crystal, space group, case, theory, remark, result
Ti5Si3, P63/mcm, "interstitial B, under 1 bar each of B2H6 and H2, if no compound forms", PBEsol on rescaled r²SCAN geometries, "not checked against measurements; beyond the dilute limit, so only a formal value", "log₁₀ c_eq (dissolved B atoms per host atom, T = 100 °C) 21.3; log₁₀ c_eq (dissolved B atoms per host atom, T = 400 °C) 13.7; log₁₀ c_eq (dissolved B atoms per host atom, T = 800 °C) 10.3"
tantalum mononitride, P-62m, "interstitial B atom (B_i), B pushes one N aside and takes its lattice position, B2H6/H2 atmosphere at 1 bar of each gas, barring compound formation", PBEsol on rescaled r²SCAN geometries, not checked against measurements, "log₁₀ c_eq (dissolved B atoms per host atom, T = 100 °C) -37.6; log₁₀ c_eq (dissolved B atoms per host atom, T = 400 °C) -18.4; log₁₀ c_eq (dissolved B atoms per host atom, T = 800 °C) -9.4"
purple gold, Fm-3m, "interstitial B atom (B_i), B pushes one Au aside and takes its lattice position, B2H6/H2 atmosphere at 1 bar of each gas, barring compound formation", r²SCAN+rVV10 on rescaled r²SCAN geometries, "not checked against measurements; the lowest interstitial has a host atom off its site, which may take a high barrier to reach", "log₁₀ c_eq (dissolved B atoms per host atom, T = 100 °C) -27.9; log₁₀ c_eq (dissolved B atoms per host atom, T = 400 °C) -12.8; log₁₀ c_eq (dissolved B atoms per host atom, T = 800 °C) -5.6"
vanadium disilicide, P6222, "interstitial B atom (B_i), P_B2H6 = P_H2 = 1 bar, solid solution only, compounds not considered", RPBE on rescaled r²SCAN geometries, "not checked against measurements; beyond the dilute limit, so only a formal value", "log₁₀ c_eq (dissolved B atoms per host atom, T = 800 °C) -1.4"